crystal & space group & method & theoretical energy gap [eV] \\
\hline
Ba$_{2}$Ag$_{5}$BiSe$_{5}$S & No. 8 & GGA-PBEsol & 0.77 \\
LaAlPAs & No. 115 & GGA-PBEsol & 0.00 \\